Within CHGNet 0.3.0 (machine-learned potential), WPt (space group Pmma) (-2% biaxial strain in the (100) plane) is found to have a V/N of 15.4 Å³/atom. ScInAl2N4 (space group I-42m, tetragonal) was studied in DFT-PBEsol, where its V/N equals 12.5 Å³/atom.